1. Al4P2S3 in P-6m2: PBE+D3 formation energy from the elements -0.54 eV atom⁻¹
2. Ag4SO in P-43m: DFT-PBE B0 56 GPa
3. GeSSe in P2/m, free-standing 2D crystal, 3-layer slab: DFT-r2SCAN conduction band minimum below the vacuum level 5.84 eV
4. Lu4Pt2CoNiSb4 in R3m: DFT-PBEsol formation energy from the elements -1.01 eV atom⁻¹
5. rock-salt NaCl, (001)-oriented surface, 8.4 Å slab: DFT-r2SCAN (remark: doubtful) minimum atomic pair distance r_min 2.741 Å
6. CaSrO4 in I422, (100)-oriented surface, 12.1 Å slab: r²SCAN+D3(BJ) conduction band minimum below the vacuum level 1.04 eV
7. Au4Al7Ga in P-43m: SevenNet-l3i5 (machine-learned potential) atomic volume 18.7 A^3/atom
8. Si2CGe in R3m, point defect V_Ge (q = 0) (site 1 of 2), 32-atom cell, chemical potentials of the pure elements: DFT (LDA) (remark: doubtful: it includes the strain energy of another functional's geometry) formation energy E_f -0.64 eV
9. HfZr2TiSi4 in Pm: DFT-PBEsol (remark: doubtful: it includes the strain energy of another functional's geometry) formation energy from the elements -0.94 eV atom⁻¹
10. Ti8C3N in C222: DFT-PBE (remark: doubtful: it includes the strain energy of another functional's geometry) mixing energy relative to Ti2N and Ti2C in the I41/amd structure -6.015 meV per atom
11. PdNiSi2 in Pmn21: MACE-MPA-0 (machine-learned potential) (remark: without LO-TO splitting) highest phonon wavenumber at q = 0 (without LO–TO splitting) 380 cm-1
12. NbSi2 in P3212, point defect H_i (q = 0), supercell size: 27 atoms: DFT (LDA) (remark: doubtful: the average over energy may be far from the value at the Fermi level itself, and can even change the other way) electronic density of states near the Fermi level (within about 0.4 eV) 0.312 states/eV per atom